Simulation summary

1. hydroxylated monoclinic HfO2(-111) surface (2.3 terminal OH/nm², 2.3 bridging OH/nm²), surface O atom (bonded to 3 Hf, and to Zr of the adsorbate; 1.1 Å below the adsorbate-free surface's top heavy atom) beside the adsorbed product of the step O-H* + ZrCp(NMe2)3 → O-Zr(C5H5)(NMe2)2* + HNMe2, surface coverage 0.76 nm⁻²: r2SCAN ΔSCF on r2SCAN+rVV10 geometries (remark: its lab check passed, but had no case like this; the product may have lower forms) O 1s core ionization energy (relative to the vacuum level of the surface with no adsorbate, calibrated using one experimental peak) 535.12 eV, ΔEB(O 1s) relative to the substrate line -0.09 eV, initial-state contribution to the O 1s core-level shift relative to the substrate peak -0.03 eV, relaxation contribution to the O 1s chemical shift with respect to the substrate peak -0.06 eV